{"formula": "Ba₄SrCa₃ intermetallic", "sg": "P4/mmm", "case": "neutral Sr self-interstitial, 32-atom supercell, referenced to the pure elements", "xc": "DFT-r2SCAN", "formation energy [eV]": 1.13}